DFT results

Compound & Space group & System & Theory & Remark & Result \\
\hline
methylated amorphous SiO2 with 2.8 × 10¹⁴ Si-CH3/cm² and 1.4 × 10¹⁴ OH/cm² (SiOCH model) & - & reaction [C4H11NSi]H* + RuO4 → [C4H11NSi]ORuO2(OH)* at a full inhibitor layer of bis(dimethylamino)dimethylsilane (bound by SiMe2(NMe2)2 + H* → SiC4H12N* + C2H7N; 0.7 per nm²), 1.45 nm² slab cell, gas phase at 10 Pa & transition-state theory on r2SCAN+rVV10 & not checked against measurements; one patch of a glass that a learned potential made; the product can fall back, so it assumes a further step that takes 1 s; the slab may have a lower form; with estimated vibrations & log10 of the net turnover frequency in s⁻¹ at 150 °C, neglecting competing reactions 3.3; log10 of the net turnover frequency in s⁻¹ at 250 °C, neglecting competing reactions 0.4; log10 of the net turnover frequency in s⁻¹ at 350 °C, neglecting competing reactions -1.7 \\
chlorine adatom on the (0001) surface of ruthenium & - & - & rev-vdW-DF2 & this method missed its lab check & adsorption energy E_ads (negative = bound) -4.03 eV; ΔE_form (ref. HCl(g) and H2(g)) -1.75 eV \\
non-crystalline InGaZnO4 formed by cooling at 3 kelvin per picosecond & - & O atom (neighbours Ga at 1.96 Å (which has 5 O), In at 2.16 Å (5 O), In at 2.19 Å (6 O), In at 2.21 Å (4 O); 2.52 Å from the defect) at an O vacancy holding one H (charge +1; as H on metal; the missing O was bonded to 3 Ga; nearest metals Ga at 1.6 Å, Ga at 2.1 Å, Ga at 2.7 Å, Ga at 2.8 Å and In at 3.3 Å) & r2SCAN ΔSCF & not checked against measurements; a learned potential made the glass; includes a lasting rearrangement of the glass; without the cell's charged background, about 0.2 eV higher per unit of positive charge & EB(O 1s) − ⟨EB(O 1s, defect-free film)⟩ -0.02 eV \\
the aqueous reaction H2O + GeH(GeH3)2(SiH3) → GeH(OH)(GeH3)2 + SiH4 & - & undissociated molecules at 1 mol/L in pure water, no explicit solvent & ωB97M-V/C-PCM//B3LYP-D4 & checked against only a few measurements & ΔG of reaction (25 °C) 2.3 kJ mol⁻¹ \\
otherwise H-terminated Si(001)-(2×1) with rebonded SB steps & - & reaction SiH2(g) → SiH2* (addition to dangling bonds; the Si atom bridges the two sites) at two neighbouring rebonded atoms at a step's foot (bare Si and bare Si), 4.73 nm² supercell & RPBE//r2SCAN+rVV10 & not checked against measurements; a structure isn't fully relaxed & energy of the product relative to the separated reactants -3.57 eV \\
cubic Cu & Fm-3m & Ag_Cu + C_i defect complex, supercell of 108 sites, pair distance 4.04 Å, 1 shared host neighbour, C with 6 neighbouring Cu & RPBE on rescaled r2SCAN geometries & not checked against measurements & binding energy (positive for attraction) 0.012 eV \\
incoming Cl atom adsorbed on Mo(110) with 8.0 Cl per nm² already on the surface & - & supercell area of 1.12 nm² & rev-vdW-DF2 & the layer rearranges into a higher form than its reference, and a lower one may exist & Bader charge on the adsorbate (net) -0.55 e; ΔΦ_ads 0.04 eV; highest-frequency harmonic mode of the adsorbate 235 1/cm \\
c-HfO2 (111) slab in vacuum (Fm-3m, 5 cation layers) & - & after adsorption of 2 H2O per 44 Å² on each of the two surfaces & r2SCAN+rVV10 & not checked against measurements; the film left that phase as it relaxed, and what it became depends on the search & excess normal force per unit width per face along the 7.13 Å cell edge (positive in tension) 4.51 N/m; surface excess stress per side of the slab, at right angles to the 7.13 Å cell axis (negative if compressive) 4.58 N/m; magnitude of the excess shear force per unit length per face along the 7.13 Å cell edge 0.08 N/m \\